CrGe5Te6Se (space group R3m) was studied in r2SCAN, where its volume equals 27.5 Å³ per atom. TlNbO2F2 (space group Pc, No. 7) was studied in r2SCAN+rVV10, where its static permittivity equals 48.0. Within r2SCAN, calcium metaniobate (space group C2/m, No. 12) is found to have a density of 4.31 g/cm³, an energy above competing phases of 16 meV/atom and a cohesive energy of 6.67 eV/atom. When CaNb2O6 (orthorhombic, Pbcn) is measured, the density is 4.7 g/cm³ (single crystal, directly measured, not X-ray, direct density measurement). iron aluminum silicide (Fe5AlSi4) (space group P4/mmm, No. 123) was studied in r2SCAN, where its density equals 6.71 g/cm³, its energy above competing phases equals 18 meV/atom, its cohesive energy equals 4.84 eV/atom and its states at Fermi level equals 0.19 per eV per atom. Na3VOS3 (space group R3m) was studied in HSE06+D3, where its calculated band gap equals 2.25 eV. The (10-1) face of YMg3Rh intermetallic (space group P2_1/m, No. 11) was studied in r2SCAN, where its surface energy equals 1.00 J/m². rhombohedral BiAlO3 (space group R3c) was studied in HSE06, where its calculated least direct gap equals 4.11 eV. Within phonons alone in PBEsol, with the spins held in order, at 300 K, Fe14GaAl intermetallic (space group Cmmm, No. 65) is found to have a phonon-limited mean free path of electrons at 300 K of 5.5 nm and a phonon-limited resistivity at 300 K of 28.30 μΩ cm.